compound & symmetry & method & theoretical density [g/cc] & mean nearest-neighbour distance [Å] & a [Å] & b-axis lattice constant [Å] & c-axis length [Å] & average of the 2 shortest interatomic distances from the Ta site [Å] \\
\hline
TaSi$_2$C$_3$ & Imm2 & rev-vdW-DF2 & 6.533 & 1.822 & 2.786 & 3.088 & 16.14 & 2.082 \\